First-principles data

We ran r²SCAN on Ag2PrSi2 in #139 and found that its worst-axis resistivity scaling figure of merit ρ_0 × λ is 21.0 ×10⁻¹⁶ Ω m². We ran r2SCAN+U+rVV10 on MoS2O8 in #2 and found that its dE_g/dP is -38.3 meV/GPa, its calculated hydrostatic deformation potential of the gap (dE_g/dlnV) is 0.68 eV, its calculated direct-gap volume deformation potential a_V is 0.44 eV, its fractional change in magnetic moment per fractional change in volume is 0.05 and its bulk modulus B is 17.7 GPa.